First-principles data

Calculations on Gd2Ti2O7 (Fd-3m) with r2SCAN, with faces that a learned potential relaxed and DFT didn't yield an E_form of a 5 nm particle from MLFF-relaxed slabs not re-relaxed in DFT of -3.454 eV per atom.

Calculations on the (01-13) surface of Al2Ti4N3 (P-3m1) with r²SCAN yield a surface energy γ of 1.44 J/m².

With r²SCAN, we obtain for monoclinic Sn12Au11ReMg6Sc6 (Pm) a K0 of 88 GPa.

Calculations on orthorhombic MoO3 (molybdenum trioxide) (P212121) with r2SCAN+U yield a K0 of 39 GPa.